Relaxed structures from a DFT study of interstitial H near the interface of Al2O3 on Al0.25Ga0.75N(0001)

They can include metastable forms and reference structures, such as a clean host or a free molecule. Learned potentials proposed many of the starting structures, and made any amorphous part.

A periodic cell (Al71Ga56H5N75O79, charge -1), relaxed in r2SCAN:
286
Lattice="11.4785 0 0 -0.4415 11.47 0 -0.3357 -0.4538 23.5157" pbc="T T T"
N 2.527 4.003 0.099
N 10.955 4.794 0.133
N 7.844 5.491 0.069
N 0.81 10.094 0.069
N 0.326 1.677 0.155
N 8.712 2.399 0.151
N 4.713 6.312 0.178
N 6.925 8.593 0.181
N 6.553 0.148 0.269
N 1.737 7.077 0.289
N 10.046 7.842 0.333
N 3.948 9.34 0.261
N 9.115 10.917 0.328
Al 5.191 1.444 0.688
Ga 2.155 2.174 0.683
Ga 7.331 3.717 0.711
Ga 4.322 4.479 0.742
Ga 10.465 3.002 0.759
Ga 1.234 5.242 0.84
Ga 9.571 5.996 0.827
Ga 6.539 6.763 0.782
Ga 2.573 10.652 0.791
Ga 10.957 11.34 0.81
Al 8.281 0.715 0.879
Al 3.487 7.583 0.852
Ga 0.363 8.354 0.866
Ga 8.669 9.09 0.906
Al 5.67 9.838 0.862
N 5.235 1.333 2.581
N 2.056 2.148 2.612
N 10.483 2.971 2.708
N 7.35 3.715 2.703
N 4.326 4.564 2.663
N 6.532 6.803 2.736
N 3.394 7.586 2.737
N 5.67 9.879 2.747
N 2.566 10.73 2.747
N 8.251 0.672 2.758
N 1.259 5.283 2.783
N 9.609 6.006 2.776
N 0.402 8.31 2.804
N 8.727 9.084 2.821
N 10.938 11.356 2.75
Al 6.509 0.174 3.322
Ga 0.338 1.693 3.335
Ga 5.52 3.153 3.349
Ga 4.752 6.303 3.34
Al 3.478 1.086 3.376
Ga 8.701 2.479 3.354
Ga 2.622 3.888 3.367
Ga 10.965 4.739 3.383
Ga 7.817 5.481 3.36
Al 1.689 7.032 3.381
Ga 10.074 7.802 3.385
Ga 6.954 8.574 3.409
Ga 3.859 9.399 3.35
Ga 0.832 10.134 3.399
Ga 9.164 10.885 3.395
H 3.877 2.652 3.994
N 6.517 0.177 5.236
N 3.391 0.843 5.325
N 0.316 1.719 5.309
N 8.79 2.471 5.32
N 5.689 3.221 5.334
N 2.516 3.998 5.346
N 7.814 5.546 5.32
N 4.796 6.306 5.309
N 1.661 7.038 5.285
N 10.033 7.836 5.34
N 3.84 9.374 5.31
N 10.921 4.704 5.35
N 6.988 8.558 5.364
N 0.82 10.118 5.352
N 9.17 10.835 5.352
Ga 8.279 0.68 5.92
Ga 5.164 1.432 5.906
Ga 2.11 2.185 5.947
Al 10.51 2.952 5.944
Ga 7.434 3.734 5.933
Ga 4.32 4.49 5.89
Ga 9.604 6.024 5.918
Al 6.528 6.799 5.909
Ga 3.432 7.57 5.913
Ga 0.344 8.325 5.936
Al 8.733 9.083 5.931
Ga 5.629 9.869 5.911
Al 2.545 10.604 5.947
Ga -0.086 -0.081 5.956
Ga 1.212 5.261 5.961
N 4.274 4.492 7.844
N 6.535 6.803 7.803
N 8.755 9.094 7.832
N -0.056 -0.054 7.924
N 8.287 0.703 7.889
N 5.165 1.439 7.869
N 2.059 2.222 7.94
N 10.503 2.899 7.865
N 7.454 3.699 7.896
N 1.247 5.227 7.949
N 9.62 6.01 7.869
N 3.435 7.616 7.876
N 0.347 8.312 7.893
N 5.586 9.871 7.869
N 2.565 10.587 7.852
Ga 5.635 3.232 8.436
Ga 4.76 6.292 8.415
Ga 6.963 8.614 8.439
Ga 6.505 0.188 8.504
Ga 3.397 0.913 8.507
Al 0.335 1.685 8.544
Al 8.756 2.443 8.469
Al 2.574 3.966 8.477
Ga 10.907 4.716 8.508
Ga 7.845 5.522 8.473
Ga 1.68 7.051 8.51
Ga 10.06 7.789 8.507
Al 3.86 9.368 8.479
Ga 0.806 10.089 8.542
Ga 9.196 10.882 8.497
N 4.772 6.277 10.34
N 8.783 2.459 10.358
N 5.609 3.268 10.382
N 2.658 3.977 10.395
N 7.816 5.534 10.426
N 6.942 8.693 10.379
N 3.861 9.409 10.379
N 9.218 10.879 10.449
N 6.466 0.2 10.472
N 3.372 0.885 10.488
N 0.306 1.678 10.5
N 10.877 4.692 10.486
N 1.697 7.028 10.491
N 10.065 7.755 10.459
N 0.852 10.042 10.512
Ga 7.41 3.71 10.915
Ga 1.238 5.197 10.886
Ga 5.128 1.511 11.027
Al 10.463 2.925 11.049
Al 4.388 4.559 10.985
Ga 6.507 6.862 10.96
Ga 3.499 7.593 10.978
Ga 8.751 9.103 10.999
Al 5.601 9.904 10.993
Ga 8.284 0.678 11.069
Ga 2.09 2.225 11.061
Ga 0.343 8.254 11.147
Al 2.557 10.596 11.115
Ga -0.058 -0.186 11.185
Ga 9.544 6.005 11.176
H 8.318 0.678 12.604
O 4.747 4.762 12.75
O 1.169 4.988 12.721
O 6.603 7.335 12.73
O 5.347 9.9 12.736
O 7.344 3.364 12.755
O 3.878 7.475 12.784
O 9.071 8.958 12.825
O 4.741 2.023 12.855
O 10.414 2.971 12.877
O 2.598 10.782 12.916
O 1.878 2.422 12.989
O 9.009 6.104 13.013
O -0.243 10.725 12.993
O 0.238 7.875 13.054
Al 5.697 3.388 13.626
Al 8.162 7.642 13.557
Al 8.769 2.849 13.749
Al 0.524 3.559 13.667
Al 5.327 8.284 13.699
Al 3.994 6.026 13.804
Al 0.841 6.37 13.783
Al 4.177 10.728 13.834
Al 10.578 9.19 13.948
Al 3.324 2.171 13.989
Al 1.145 11.16 14.186
O 8.69 1.28 14.626
O -0.36 5.35 14.598
O 2.41 6.168 14.654
O 5.547 0.399 14.821
O 4.148 3.547 14.846
Al 9.339 5.701 14.8
O 6.97 8.557 14.757
O 5.107 6.766 14.922
O 4.251 9.3 14.87
O 3.097 0.7 15.005
O 9.606 7.602 14.988
O 0.44 0.807 15.052
O 6.685 2.913 15.092
O 9.031 3.949 15.056
O 0.756 9.656 15.123
O 9.478 10.193 15.119
Al 10.17 0.446 15.255
Al 7.046 1.087 15.44
O 0.873 3.355 15.4
O 7.528 5.848 15.525
Al 8.006 9.543 15.845
Al 6.514 7.231 16.013
Al 7.501 4.137 16.186
Al -0.108 4.741 16.33
Al 4.509 0.761 16.361
Al 2.359 6.356 16.422
O 7.268 11.01 16.412
Al 0.56 1.927 16.551
Al 4.357 3.87 16.591
Al 4.034 9.032 16.562
O 2.518 8.105 16.727
O 10.312 1.28 16.777
O 9.751 5.695 16.814
Al 0.995 9.12 16.774
O 0.743 6.146 16.875
Al 9.655 7.477 16.91
O 6.153 1.341 17.043
O 7.991 8.168 16.98
O 3.82 2.276 17.14
O 5.937 4.428 17.236
O 5.317 7.948 17.221
O 3.274 5.123 17.288
O 10.812 8.785 17.296
O 3.956 10.665 17.296
O -0.204 3.407 17.542
O 8.494 3.703 17.665
Al 7.165 0.291 17.937
Al 9.616 2.385 17.949
O 1.509 1.315 17.979
O 1.571 9.809 18.36
O 8.491 1.109 18.648
Al 9.083 5.252 18.555
Al 3.286 2.246 18.831
O 9.728 7.132 18.859
Al 5.071 7.587 18.946
Al 10.278 9.206 18.977
Al 1.521 -0.081 19.095
Al 5.897 4.554 19.067
O 5.903 10.704 19.088
O 2.103 3.597 19.196
Al 2.926 5.226 19.24
O 3.742 8.734 19.244
O 8.681 10.022 19.194
Al 4.085 10.572 19.217
O -0.634 10.923 19.177
Al 0.274 3.376 19.332
O 4.649 5.926 19.3
O 1.689 6.568 19.352
O 3.401 0.528 19.458
O 10.561 2.065 19.478
O 4.792 3.199 19.526
O 10.651 4.857 19.465
Al 1.947 8.371 19.527
Al 9.847 0.393 19.564
O 7.54 5.13 19.572
Al -0.181 6.577 19.692
Al 7.112 9.599 19.718
O 6.507 8.005 19.796
O 0.123 8.429 19.952
O 1.581 -0.346 21.008
O 6.72 2.009 21.189
O 0.541 3.542 21.207
O 3.043 5.045 21.16
O 3.981 10.53 21.177
O 9.288 0.525 21.288
O 2.052 8.59 21.345
O 3.391 2.209 21.396
Al 5.229 2.857 21.431
O 5.795 4.692 21.4
Al 3.176 0.379 21.545
O 8.942 3.769 21.473
Al 7.594 5.047 21.524
O 10.814 6.282 21.455
O 7.238 9.673 21.486
O 8.021 6.844 21.605
O 4.82 7.576 21.578
O 10.021 9.195 21.617
Al 0.479 9.521 21.64
Al 2.233 3.564 21.747
Al 10.595 4.464 21.748
Al 8.327 2.04 21.775
Al 4.466 5.827 21.837
Al 6.626 7.993 21.758
Al 3.668 8.933 21.919
Al 9.631 7.457 22.025
Al 8.746 10.393 22.03
H -0.056 1.191 22.651
H 6.276 -0.354 22.762
H 1.362 6.633 22.784
N 3.155 0.436 23.5
N 5.239 2.728 23.513

A periodic cell (Al71Ga56H5N75O79, charge -1), relaxed in r2SCAN:
286
Lattice="11.4785 0 0 -0.4415 11.47 0 -0.3357 -0.4538 23.5157" pbc="T T T"
N 3.489 0.881 0.01
N 7.837 5.501 0.033
N 8.715 2.403 0.121
N 2.512 4.001 0.127
N 10.941 4.8 0.094
N 0.802 10.09 0.057
N 0.368 1.666 0.154
N 4.711 6.288 0.208
N 6.918 8.593 0.19
N 6.539 0.168 0.325
N 1.73 7.074 0.287
N 10.041 7.872 0.297
N 3.947 9.325 0.262
N 9.109 10.936 0.334
Al 5.17 1.458 0.723
Ga 2.176 2.175 0.726
Ga 10.484 2.992 0.711
Ga 7.327 3.721 0.656
Ga 4.308 4.461 0.771
Ga 1.194 5.248 0.836
Ga 9.566 6.022 0.783
Ga 6.547 6.755 0.804
Ga 2.563 10.621 0.766
Ga 10.956 11.34 0.809
Al 8.286 0.746 0.906
Al 3.482 7.566 0.858
Ga 0.352 8.352 0.853
Ga 8.665 9.103 0.905
Al 5.667 9.838 0.873
N 10.573 2.911 2.627
N 7.302 3.709 2.602
N 5.159 1.379 2.666
N 2.164 2.158 2.698
N 4.28 4.489 2.727
N 9.621 6.103 2.696
N 3.392 7.549 2.742
N 2.551 10.662 2.725
N 8.242 0.726 2.78
N 1.191 5.292 2.78
N 6.541 6.773 2.754
N 0.401 8.312 2.793
N 8.715 9.117 2.82
N 5.662 9.89 2.757
N 10.951 11.354 2.75
Al 6.514 0.194 3.343
Al 3.444 0.924 3.337
Ga 0.373 1.684 3.337
Ga 5.608 3.188 3.303
Ga 2.511 3.98 3.345
Ga 3.869 9.356 3.35
Ga 8.756 2.6 3.386
Ga 10.822 4.71 3.404
Ga 7.905 5.422 3.385
Ga 4.764 6.273 3.353
Al 1.665 7.026 3.379
Ga 10.067 7.833 3.371
Ga 6.954 8.56 3.408
Ga 0.809 10.109 3.399
Ga 9.148 10.922 3.396
H 9.145 4.216 4.003
N 6.51 0.168 5.249
N 3.402 0.891 5.259
N 0.309 1.717 5.31
N 5.647 3.21 5.274
N 2.547 3.97 5.305
N 4.783 6.314 5.319
N 1.662 7.035 5.282
N 10.03 7.829 5.333
N 3.832 9.383 5.305
N 8.771 2.413 5.385
N 10.96 4.706 5.395
N 7.777 5.567 5.367
N 6.981 8.563 5.366
N 0.822 10.122 5.35
N 9.17 10.823 5.354
Ga 8.275 0.651 5.945
Ga 5.176 1.429 5.899
Ga 2.092 2.188 5.94
Ga 7.428 3.728 5.918
Ga 4.324 4.5 5.886
Ga 9.598 6.008 5.921
Al 6.512 6.814 5.925
Ga 3.421 7.577 5.915
Ga 0.338 8.319 5.935
Al 8.732 9.073 5.929
Ga 5.625 9.864 5.914
Al 2.547 10.628 5.926
Ga 11.382 -0.085 5.957
Al 10.495 2.951 5.956
Ga 1.232 5.252 5.96
N 4.27 4.491 7.836
N 6.521 6.812 7.819
N 8.75 9.089 7.833
N 2.565 10.603 7.831
N -0.06 -0.056 7.925
N 8.278 0.684 7.914
N 5.158 1.442 7.858
N 2.057 2.223 7.929
N 10.5 2.895 7.877
N 7.436 3.693 7.887
N 1.26 5.224 7.95
N 9.616 6.008 7.875
N 3.427 7.621 7.876
N 0.344 8.311 7.892
N 5.578 9.871 7.87
Ga 5.628 3.232 8.44
Ga 4.75 6.295 8.418
Ga 6.958 8.618 8.445
Ga 6.495 0.185 8.509
Ga 3.394 0.919 8.508
Al 0.33 1.683 8.545
Al 8.746 2.437 8.461
Al 2.575 3.964 8.482
Ga 10.908 4.714 8.501
Ga 7.835 5.521 8.463
Ga 1.677 7.05 8.511
Ga 10.054 7.785 8.508
Al 3.853 9.373 8.474
Ga 0.804 10.091 8.534
Ga 9.193 10.874 8.505
N 4.762 6.275 10.342
N 8.775 2.46 10.354
N 5.601 3.267 10.384
N 2.654 3.974 10.397
N 7.809 5.533 10.422
N 6.936 8.696 10.384
N 3.853 9.411 10.375
N 6.455 0.201 10.476
N 3.366 0.885 10.486
N 0.303 1.676 10.501
N 10.874 4.692 10.484
N 1.691 7.027 10.491
N 10.06 7.756 10.461
N 0.849 10.042 10.506
N 9.215 10.877 10.456
Ga 7.405 3.711 10.915
Ga 1.233 5.196 10.886
Ga 5.121 1.511 11.032
Al 10.457 2.926 11.044
Al 4.381 4.558 10.989
Ga 6.501 6.861 10.958
Ga 3.491 7.594 10.978
Ga 8.746 9.102 11.004
Al 5.593 9.904 10.995
Ga 8.278 0.679 11.065
Ga 2.084 2.224 11.065
Ga 0.337 8.254 11.146
Al 2.551 10.596 11.114
Ga -0.061 -0.188 11.186
Ga 9.538 6.003 11.171
H 8.308 0.684 12.601
O 1.167 4.987 12.722
O 6.595 7.332 12.73
O 5.338 9.898 12.737
O 7.337 3.364 12.755
O 4.74 4.761 12.752
O 3.87 7.475 12.785
O 9.064 8.956 12.829
O 4.734 2.022 12.857
O 10.408 2.971 12.874
O 2.591 10.782 12.914
O 1.872 2.42 12.991
O 9.003 6.102 13.011
O -0.247 10.721 12.993
O 0.233 7.874 13.054
Al 5.691 3.387 13.627
Al 8.154 7.638 13.556
Al 8.763 2.847 13.747
Al 0.517 3.559 13.666
Al 5.32 8.282 13.699
Al 3.986 6.026 13.806
Al 0.836 6.37 13.782
Al 4.17 10.727 13.835
Al 10.571 9.186 13.949
Al 3.318 2.17 13.992
Al 1.14 11.156 14.187
O 8.685 1.279 14.625
O -0.365 5.349 14.598
O 2.403 6.169 14.656
O 5.542 0.397 14.821
O 4.141 3.545 14.846
Al 9.333 5.699 14.798
O 6.963 8.555 14.757
O 5.1 6.766 14.923
O 4.242 9.299 14.871
O 3.092 0.696 15.004
O 9.602 7.599 14.989
O 0.435 0.805 15.052
O 6.68 2.911 15.091
O 9.025 3.946 15.056
O 0.752 9.654 15.125
O 9.473 10.191 15.12
Al 10.165 0.444 15.255
Al 7.041 1.085 15.44
O 0.867 3.354 15.399
O 7.521 5.845 15.524
Al 8 9.54 15.846
Al 6.509 7.229 16.014
Al 7.494 4.135 16.186
Al -0.114 4.741 16.33
Al 4.506 0.757 16.361
Al 2.353 6.354 16.425
O 7.261 11.007 16.412
Al 0.554 1.927 16.55
Al 4.349 3.867 16.591
Al 4.029 9.03 16.563
O 2.512 8.103 16.733
O 10.308 1.278 16.777
O 9.745 5.692 16.814
Al 0.99 9.119 16.776
O 0.736 6.145 16.879
Al 9.65 7.475 16.909
O 6.148 1.34 17.042
O 7.985 8.164 16.979
O 3.813 2.272 17.136
O 5.929 4.423 17.236
O 5.311 7.948 17.222
O 3.268 5.12 17.286
O 10.806 8.785 17.297
O 3.952 10.662 17.298
O -0.211 3.407 17.541
O 8.488 3.702 17.665
Al 7.159 0.29 17.937
Al 9.611 2.386 17.948
O 1.505 1.317 17.982
O 1.568 9.81 18.361
O 8.484 1.112 18.645
Al 9.074 5.25 18.553
Al 3.271 2.242 18.823
O 9.723 7.129 18.857
Al 5.064 7.585 18.946
Al 10.269 9.207 18.978
Al 1.517 -0.082 19.097
Al 5.883 4.552 19.067
O 5.896 10.711 19.094
O 2.096 3.598 19.188
Al 2.922 5.221 19.247
O 8.669 10.023 19.185
Al 4.08 10.572 19.221
O -0.638 10.922 19.175
Al 0.274 3.371 19.33
O 4.64 5.924 19.296
O 3.738 8.734 19.253
O 1.687 6.565 19.355
O 3.396 0.526 19.462
O 10.558 2.062 19.474
O 4.774 3.197 19.525
O 10.643 4.851 19.472
Al 1.944 8.369 19.527
Al 9.842 0.391 19.558
O 7.525 5.138 19.562
Al -0.183 6.577 19.684
Al 7.104 9.607 19.728
O 6.489 8.016 19.805
O 0.119 8.429 19.946
O 1.575 -0.343 21.012
O 6.7 2.001 21.189
O 0.538 3.539 21.204
O 3.038 5.035 21.174
O 3.974 10.528 21.189
O 9.277 0.527 21.274
O 2.045 8.59 21.344
O 3.37 2.202 21.406
Al 5.209 2.85 21.425
O 8.926 3.771 21.445
O 5.784 4.684 21.393
O 10.807 6.293 21.442
Al 7.584 5.056 21.512
O 7.229 9.679 21.496
Al 3.17 0.377 21.555
O 8.015 6.855 21.587
O 4.813 7.557 21.594
O 10.012 9.218 21.595
Al 0.468 9.522 21.631
Al 10.582 4.469 21.713
Al 8.317 2.041 21.752
Al 2.221 3.559 21.768
Al 6.617 7.994 21.766
Al 4.461 5.81 21.862
Al 3.664 8.921 21.917
Al 9.624 7.476 21.996
Al 8.736 10.408 22.036
H 0.055 1.16 22.65
H 6.246 -0.307 22.815
H 1.358 6.63 22.782
N 5.214 2.722 23.508

A periodic cell (Al71Ga56H5N75O79, net moment 1 μB), relaxed in r2SCAN:
286
Lattice="11.4785 0 0 -0.4415 11.47 0 -0.3357 -0.4538 23.5157" pbc="T T T"
N 7.844 5.509 0.036
N 0.795 10.089 0.05
N 8.734 2.384 0.131
N 2.51 3.997 0.093
N 10.936 4.791 0.104
N 0.362 1.679 0.194
N 4.704 6.311 0.176
N 6.921 8.584 0.178
N 3.949 9.334 0.247
N 6.549 0.131 0.295
N 1.731 7.079 0.271
N 10.036 7.847 0.315
N 9.114 10.922 0.327
N 5.597 3.16 0.526
Al 5.157 1.348 0.715
Ga 2.184 2.174 0.729
Ga 7.451 3.745 0.675
Ga 4.245 4.537 0.748
Ga 10.486 2.997 0.753
Ga 1.201 5.256 0.805
Ga 9.572 6.011 0.813
Ga 6.537 6.762 0.784
Al 3.476 7.585 0.845
Ga 0.349 8.352 0.85
Ga 2.551 10.616 0.758
Ga 10.956 11.337 0.811
Al 8.283 0.712 0.887
Ga 8.666 9.092 0.903
Al 5.669 9.816 0.868
Ga 5.627 3.167 2.57
N 5.151 1.293 2.672
N 2.162 2.165 2.703
N 10.516 2.961 2.707
N 7.459 3.737 2.706
N 4.269 4.527 2.735
N 6.518 6.786 2.738
N 3.395 7.558 2.731
N 2.54 10.662 2.719
N 8.231 0.682 2.764
N 1.23 5.299 2.757
N 9.605 6.015 2.765
N 0.39 8.301 2.79
N 8.721 9.088 2.818
N 5.663 9.876 2.752
N 10.944 11.369 2.752
Al 6.506 0.16 3.367
Al 3.432 0.915 3.359
Ga 0.368 1.694 3.362
Ga 8.743 2.464 3.386
Ga 2.535 3.971 3.369
Ga 10.941 4.743 3.387
Ga 7.832 5.504 3.389
Ga 4.749 6.288 3.378
Al 1.679 7.041 3.377
Ga 10.068 7.805 3.39
Ga 6.953 8.568 3.416
Ga 3.864 9.362 3.354
Ga 0.801 10.108 3.402
Ga 9.161 10.888 3.401
H 5.719 3.277 4.523
N 6.527 0.173 5.262
N 3.407 0.893 5.273
N 0.319 1.719 5.322
N 8.793 2.471 5.341
N 2.543 3.975 5.319
N 7.816 5.546 5.34
N 4.798 6.32 5.332
N 1.666 7.033 5.277
N 10.037 7.84 5.34
N 3.841 9.389 5.306
N 0.827 10.125 5.348
N 10.925 4.702 5.35
N 6.993 8.555 5.367
N 9.172 10.836 5.354
N 5.658 3.225 5.532
Ga 9.617 6.033 5.938
Al 6.533 6.807 5.935
Ga 3.424 7.588 5.93
Ga 0.349 8.326 5.945
Al 8.737 9.084 5.943
Ga 5.636 9.856 5.931
Al 2.548 10.626 5.939
Ga 11.39 -0.085 5.971
Ga 8.291 0.674 5.953
Ga 5.168 1.378 5.955
Ga 2.099 2.189 5.968
Al 10.518 2.953 5.966
Ga 7.487 3.752 6.001
Ga 4.28 4.549 5.955
Ga 1.216 5.257 5.965
N 6.538 6.808 7.819
N 8.757 9.099 7.838
N 2.571 10.606 7.837
N -0.053 -0.05 7.93
N 8.291 0.706 7.908
N 5.165 1.439 7.893
N 2.064 2.228 7.944
N 10.507 2.902 7.877
N 7.462 3.703 7.932
N 4.268 4.504 7.88
N 1.256 5.226 7.941
N 9.626 6.015 7.88
N 3.434 7.627 7.881
N 0.353 8.316 7.895
N 5.589 9.874 7.879
Ga 4.761 6.312 8.439
Ga 6.512 0.186 8.529
Ga 3.397 0.917 8.534
Al 8.766 2.441 8.497
Ga 5.636 3.237 8.464
Al 2.571 3.97 8.505
Ga 10.914 4.72 8.521
Ga 7.852 5.536 8.5
Ga 1.682 7.054 8.521
Ga 10.065 7.797 8.519
Ga 6.969 8.619 8.458
Al 3.86 9.379 8.485
Ga 0.811 10.094 8.546
Ga 9.202 10.883 8.515
Al 0.337 1.686 8.557
N 8.79 2.459 10.377
N 5.614 3.271 10.397
N 2.66 3.979 10.412
N 7.82 5.542 10.442
N 4.772 6.287 10.353
N 6.943 8.698 10.392
N 3.86 9.415 10.38
N 6.471 0.202 10.488
N 3.375 0.888 10.501
N 0.311 1.681 10.506
N 10.883 4.697 10.495
N 1.697 7.031 10.496
N 10.068 7.764 10.466
N 0.854 10.047 10.512
N 9.221 10.883 10.461
Ga 7.419 3.717 10.924
Ga 1.241 5.202 10.9
Ga 5.133 1.511 11.038
Al 4.391 4.567 10.99
Ga 6.507 6.866 10.974
Ga 3.496 7.601 10.989
Ga 8.752 9.108 11.011
Al 5.6 9.905 11.002
Ga 8.289 0.677 11.087
Ga 2.09 2.227 11.072
Al 10.472 2.93 11.056
Al 2.556 10.596 11.118
Ga -0.055 -0.183 11.194
Ga 9.552 6.015 11.183
Ga 0.345 8.261 11.153
H 8.316 0.679 12.621
O 4.768 4.778 12.744
O 1.179 4.993 12.735
O 6.591 7.338 12.743
O 5.336 9.899 12.74
O 7.356 3.372 12.76
O 3.866 7.475 12.796
O 9.061 8.964 12.837
O 4.749 2.028 12.859
O 10.428 2.977 12.884
O 2.586 10.774 12.912
O 1.876 2.42 12.998
O 9.012 6.121 13.014
O -0.251 10.728 13.004
O 0.238 7.885 13.06
Al 5.705 3.401 13.61
Al 8.148 7.648 13.562
Al 8.785 2.856 13.742
Al 0.535 3.561 13.667
Al 5.313 8.288 13.703
Al 3.992 6.022 13.81
Al 0.848 6.384 13.783
Al 4.164 10.733 13.829
Al 3.331 2.173 13.98
Al 10.569 9.188 13.953
Al 1.144 11.156 14.181
O 8.698 1.297 14.634
O -0.352 5.377 14.611
O 2.408 6.176 14.668
O 5.563 0.393 14.808
O 4.133 3.579 14.809
Al 9.35 5.721 14.783
O 6.96 8.57 14.762
O 5.099 6.769 14.932
O 4.233 9.307 14.871
O 3.113 0.685 14.98
O 9.044 3.963 15.048
O 9.617 7.617 14.994
O 0.442 0.809 15.063
O 6.68 2.922 15.085
O 0.759 9.663 15.133
O 9.475 10.196 15.129
Al 10.169 0.445 15.257
Al 7.05 1.101 15.43
O 0.861 3.364 15.406
O 7.546 5.876 15.491
Al 7.998 9.552 15.848
Al 6.511 7.238 16.006
Al 7.518 4.16 16.14
Al 4.524 0.748 16.323
Al -0.117 4.751 16.331
Al 2.35 6.359 16.43
O 7.269 11.025 16.413
Al 0.535 1.938 16.535
Al 4.352 3.885 16.542
Al 4.024 9.035 16.558
O 10.305 1.275 16.79
O 9.746 5.706 16.824
O 2.509 8.107 16.753
Al 0.991 9.133 16.781
O 0.744 6.131 16.916
Al 9.652 7.491 16.899
O 6.141 1.353 17.034
O 3.799 2.277 17.04
O 7.988 8.174 16.983
O 5.933 4.493 17.139
O 5.314 7.965 17.22
O 3.269 5.114 17.287
O 10.812 8.79 17.309
O 3.945 10.675 17.293
O -0.22 3.411 17.545
O 8.472 3.718 17.654
Al 7.154 0.303 17.927
Al 9.596 2.397 17.945
O 1.521 1.322 17.974
O 1.574 9.828 18.369
Al 9.072 5.269 18.543
Al 3.126 2.198 18.65
O 8.463 1.137 18.66
Al 5.895 4.629 18.924
O 9.721 7.14 18.871
Al 5.066 7.614 18.94
Al 10.259 9.202 18.985
Al 1.502 -0.087 19.116
O 5.89 10.729 19.09
O 2.086 3.586 19.184
Al 2.925 5.221 19.215
O 8.665 10.04 19.187
Al 4.072 10.591 19.203
O -0.645 10.926 19.186
O 4.787 3.247 19.344
Al 0.251 3.383 19.334
O 4.652 5.945 19.281
O 3.739 8.75 19.253
O 1.692 6.566 19.363
O 3.397 0.574 19.463
O 10.553 2.063 19.473
O 10.624 4.854 19.485
O 7.502 5.147 19.546
Al 1.947 8.373 19.522
Al 9.828 0.395 19.552
Al -0.181 6.582 19.689
Al 7.097 9.623 19.721
O 6.499 8.026 19.796
O 0.125 8.437 19.95
O 1.59 -0.323 21.01
Al 5.196 2.884 21.05
O 3.05 5.03 21.134
O 0.543 3.537 21.202
O 3.981 10.544 21.169
O 9.254 0.527 21.273
O 6.64 1.995 21.275
O 2.051 8.603 21.339
O 3.505 2.251 21.448
O 8.903 3.757 21.444
O 5.758 4.626 21.42
Al 3.201 0.398 21.534
Al 7.566 5.045 21.497
O 10.809 6.285 21.45
O 7.223 9.683 21.493
O 8.006 6.838 21.585
O 4.818 7.56 21.575
O 10.005 9.199 21.596
Al 0.471 9.525 21.623
Al 2.241 3.56 21.735
Al 10.573 4.462 21.71
Al 6.62 7.996 21.75
Al 8.299 2.03 21.758
Al 4.46 5.814 21.829
Al 3.672 8.933 21.898
Al 9.618 7.458 22.004
Al 8.738 10.398 22.027
H 0.023 1.202 22.687
H 6.257 -0.355 22.786
H 1.357 6.647 22.766
N 3.147 0.425 23.499
